{"compound": "rhombohedral LaAlO3", "space_group": "R-3c", "method": "DFT (PBE)", "E_form [eV/atom]": -3.27, "experiment": "formation enthalpy = -1801.6 kJ/mol (perovskite, 298 K)"}